Simulation summary

SevenNet-0+D3(BJ) (machine-learned potential) predicts that trigonal yttrium copper sulfide YCuS2 [P3m1, No. 156] has a frequency of the lowest Γ-point optical mode (negative values denote imaginary frequencies) of 89.90 1/cm. r2SCAN gives Zn4SSe2Te [R3m] (remark: without LO-TO splitting) a highest-frequency Γ mode without LO–TO splitting of 315 1/cm.